{"compound": "MgSnGe2N4", "space_group": "No. 8", "system": "at 20 GPa", "method": "DFT (r2SCAN)", "remark": "doubtful", "m_h* (harmonic average over directions) [m_0]": 0.731}
{"compound": "zinc metasilicate (ZnSiO3)", "space_group": "No. 57", "method": "DFT (PBEsol)", "m_h* (harmonic average over directions) [m_0]": 1.570}
{"compound": "tetragonal zircon bismuth vanadate", "system": "+1.2% uniaxial strain parallel to [110]", "method": "DFT (LDA)", "m_h* (harmonic average over directions) [m_0]": 0.748, "strain energy E_s [meV/atom]": 0.168, "σ_uniaxial (tensile > 0) [GPa]": 0.326}
{"compound": "SnGeSi2O8", "space_group": "No. 1", "method": "DFT (PBEsol)", "remark": "doubtful", "m_h* (harmonic average over directions) [m_0]": 5.182}
{"compound": "CdInAlO4", "space_group": "No. 160", "system": "-2% uniaxial strain parallel to [0001]", "method": "PBE+D3", "remark": "doubtful: the differences between the cells may be largely numerical noise or rounding", "m_h* (harmonic average over directions) [m_0]": 3.594}
{"compound": "Bi4S3Te3", "system": "nanosheet, +0.8% in-plane biaxial strain", "method": "GLLB-SC", "m_h* (harmonic average over directions) [m_0]": 0.291}
{"compound": "SnSi4C5", "space_group": "No. 160", "method": "DFT (PBE)", "m_h* (harmonic average over directions) [m_0]": 0.606}
{"compound": "HfSi2O6", "space_group": "No. 21", "system": "at 4 GPa", "method": "rev-vdW-DF2", "remark": "doubtful", "m_h* (harmonic average over directions) [m_0]": 1.806}
{"compound": "Na4HgP2", "space_group": "No. 166", "method": "DFT (LDA)", "m_h* (harmonic average over directions) [m_0]": 0.704}
{"compound": "CsSnI2Br", "space_group": "No. 74", "system": "chemically ordered, Imma", "method": "DFT (r2SCAN)", "m_h* (harmonic average over directions) [m_0]": 0.049, "total energy with respect to the P4/mmm-ordered phase [meV/atom]": 3.608}
{"compound": "HZO (HfZrO4)", "space_group": "No. 7", "system": "biaxially strained by -1% in the (001) plane", "method": "DFT (r2SCAN)", "m_h* (harmonic average over directions) [m_0]": 1.965, "strain energy E_s [meV/atom]": 3.612, "direction-averaged in-plane stress σ_ip (positive for tension) [GPa]": -4.915}
{"compound": "CuGaSiO4", "space_group": "No. 9", "system": "biaxially strained by -1.5% in the (001) plane", "method": "DFT (PBE)", "remark": "doubtful", "m_h* (harmonic average over directions) [m_0]": 4.255}
{"compound": "GeC3O8", "space_group": "C2", "system": "+4.5% biaxial strain in the (001) plane, other dimensions held", "method": "DFT (LDA)", "m_h* (harmonic average over directions) [m_0]": 2.110}
{"compound": "tungsten disulfide (WS2)", "system": "nanosheet", "method": "DFT (PBE)", "m_h* (harmonic average over directions) [m_0]": 0.410, "average in-plane Young's modulus of the sheet [N/m]": 142.4}
{"compound": "wurtzite MgTe", "space_group": "P63mc", "method": "DFT (PBE)", "m_h* (harmonic average over directions) [m_0]": 0.457}
{"compound": "Si2GeO6", "space_group": "No. 21", "system": "biaxially strained by -1% in the (010) plane", "method": "DFT (PBEsol)", "remark": "doubtful", "m_h* (harmonic average over directions) [m_0]": 2.989}
{"compound": "Zn2VAsO7", "space_group": "C2/m", "system": "C2/m order with 100% unlike pairs", "method": "DFT (r2SCAN)", "remark": "doubtful", "m_h* (harmonic average over directions) [m_0]": 2.263}
{"compound": "calcium phosphide (Ca3P2)", "space_group": "No. 164", "system": "+1% uniaxial strain parallel to [11-20]", "method": "DFT (LDA)", "m_h* (harmonic average over directions) [m_0]": 0.380, "strain energy E_s [meV/atom]": 0.344, "σ_uniaxial (tensile > 0) [GPa]": 0.489}
{"compound": "Pb2HfTiO6", "space_group": "No. 160", "method": "DFT (PBE)", "m_h* (harmonic average over directions) [m_0]": 0.675}
{"compound": "corundum-type indium oxide", "system": "+3% uniaxial strain parallel to [0001]", "method": "mBJ", "remark": "doubtful", "m_h* (harmonic average over directions) [m_0]": 1.661}
{"compound": "beta-K2CO3", "space_group": "C2/c", "method": "DFT (PBE)", "remark": "doubtful", "m_h* (harmonic average over directions) [m_0]": 4.407}
{"compound": "ThPdSn", "space_group": "No. 216", "method": "SCAN", "m_h* (harmonic average over directions) [m_0]": 0.269}
{"compound": "bismuth oxybromide (BiOBr)", "space_group": "No. 62", "system": "biaxially strained by +0.75% in the (001) plane", "method": "r2SCAN+D4", "m_h* (harmonic average over directions) [m_0]": 1.112}
{"compound": "WMoSe3Te", "space_group": "No. 156", "system": "biaxially strained by -2.4% in the (0001) plane", "method": "DFT (LDA)", "m_h* (harmonic average over directions) [m_0]": 1.964}